Simulation summary

With r²SCAN, we obtain for Ba3 O8 P2 (No. 166) a mass per unit volume of 5.22 g/cc, a signed distance to the hull of all other phases (positive above) of -144 meV/atom and a cohesive energy Ec of 5.89 eV atom⁻¹. As measured, it has a density of 5.25 g/cm³. With GGA-PBE, we obtain for HfOs (Pm-3m) a total magnetic moment per atom of 0.00 μB per atom.